DFT results

| Formula | System | Theory | Remark | Binding energy of the reactant to the surface (negative if bound) [eV] | Reaction energy with reactants and products at infinite separation [eV] | Reaction energy ΔE at the best site sampled, with reactants and products at infinite separation [eV] | pre-desorption reaction energy E_rxn (vs. separated reactants) [eV] | Energy change on desorption of the product molecule (adsorbed → gas) [eV] |
|---|---|---|---|---|---|---|---|---|
| low-cristobalite SiO2(101) carrying 4.9 single (Q³) SiOH groups per 100 Å² | reaction Ga-O-H* + TiCl4 → Ga-O-TiCl3* + HCl (next cycle's ligand exchange; following O-H* + GaMe3 → O-GaMe2* + CH4 and then O-GaMe2* + H2O → O-GaMe(OH)* + CH4 and then O-GaMe(OH)* + H2O → O-Ga(OH)2* + CH4; the grafted Ga is bonded to one O and one OH of the surface), 1.63 nm² cell | rev-vdW-DF2//r²SCAN+rVV10 | not checked against measurements; the starting surface has a lower form | -0.95 | -0.34 | -0.44 | -0.62 | 0.28 |